Simulation summary

ytterbium ruthenate (Yb2Ru2O7) (space group Fd-3m) by DFT-r2SCAN => abs. cross section per particle volume (small sphere in water, 400–700 nm) 8.1 μm²/μm³, abs. cross section per particle volume (small sphere in water, 700–1350 nm) 3.8 μm²/μm³
La2YCBi (space group P4/mmm) by r2SCAN+rVV10 => abs. cross section per particle volume (small sphere in water, 400–700 nm) 15 μm²/μm³, abs. cross section per particle volume (small sphere in water, 700–1350 nm) 11 μm²/μm³
Sc4MgIn5 (space group P4/mmm) by DFT-r2SCAN => abs. cross section per particle volume (small sphere in water, 400–700 nm) 13 μm²/μm³, abs. cross section per particle volume (small sphere in water, 700–1350 nm) 6.4 μm²/μm³
NiPt3 (space group C2/m) by DFT-r2SCAN => abs. cross section per particle volume (small sphere in water, 400–700 nm) 12 μm²/μm³, abs. cross section per particle volume (small sphere in water, 700–1350 nm) 2.6 μm²/μm³
Rh4Zn2SnSi (space group P4/mmm) by DFT-r2SCAN => abs. cross section per particle volume (small sphere in water, 400–700 nm) 18 μm²/μm³, abs. cross section per particle volume (small sphere in water, 700–1350 nm) 6.9 μm²/μm³
Ba3Pd4Sn2 (space group C2/m) by DFT-r2SCAN => abs. cross section per particle volume (small sphere in water, 400–700 nm) 26 μm²/μm³, abs. cross section per particle volume (small sphere in water, 700–1350 nm) 6.7 μm²/μm³
NbVRh (space group Imma) by DFT-r2SCAN => abs. cross section per particle volume (small sphere in water, 400–700 nm) 9.5 μm²/μm³, abs. cross section per particle volume (small sphere in water, 700–1350 nm) 3.2 μm²/μm³
MgIr2Sn (space group P4/mmm) by DFT-r2SCAN => abs. cross section per particle volume (small sphere in water, 400–700 nm) 17 μm²/μm³, abs. cross section per particle volume (small sphere in water, 700–1350 nm) 5.9 μm²/μm³
Zr2NiPd3Al2 (space group P3m1) by DFT-r2SCAN => abs. cross section per particle volume (small sphere in water, 400–700 nm) 12 μm²/μm³, abs. cross section per particle volume (small sphere in water, 700–1350 nm) 8.5 μm²/μm³
Ni4Ga3 (space group R-3) by DFT-r2SCAN => abs. cross section per particle volume (small sphere in water, 400–700 nm) 24 μm²/μm³, abs. cross section per particle volume (small sphere in water, 700–1350 nm) 6.9 μm²/μm³
Hf6PtBi (space group Pm-3) by DFT-r2SCAN => abs. cross section per particle volume (small sphere in water, 400–700 nm) 16 μm²/μm³, abs. cross section per particle volume (small sphere in water, 700–1350 nm) 3.5 μm²/μm³
gold monosulfide (AuS) (space group C2/c) by DFT-r2SCAN => abs. cross section per particle volume (small sphere in water, 400–700 nm) 18 μm²/μm³, abs. cross section per particle volume (small sphere in water, 700–1350 nm) 2.3 μm²/μm³